Calculated properties

Task: estimate the r2SCAN result for orthorhombic Cs2SnBrCl3I2 [#42] (+3% (100) biaxial strain).
Answer: ΔE vs. the undeformed cell 2.746 meV/atom and avg. in-plane stress (+ = tension) 0.376 GPa

Task: estimate the r2SCAN result for orthorhombic La2CuLiSi2 [#38].
Answer: electronic DOS in a window of about ±0.4 eV centered on the Fermi energy 0.272 states/eV per atom and frequency of the highest optical mode at Γ in the computed cell 460.5 cm⁻¹

Task: estimate the PBEsol result for orthorhombic Sc3InN4 [#47].
Answer: enthalpy of formation -1.5 eV/atom

Task: estimate the PBEsol result for cubic NaAg3SnSe4 [#215].
Answer: theoretical direct gap Eg,dir 0.177 eV

Task: estimate the r2SCAN result for tetragonal Ga2Se2Te [#109].
Answer: ε(0) 9

Task: estimate the HSE06 result for tetragonal SrCuO2 (+2.25% [110]/[001] shear strain).
Answer: lowest q = 0 optical phonon frequency ν_opt (minus sign if imaginary) 147.6 cm⁻¹

Task: estimate the r2SCAN result for monoclinic Zr3TaSi4 [#6].
Answer: Ta-site bond length averaged over the 7 nearest neighbours 2.716 angstrom

Task: estimate the PET-OMat-S (machine-learned potential) result for GaAl2N3 [P63mc] (at 16 GPa).
Answer: mean atomic volume 10 A^3/atom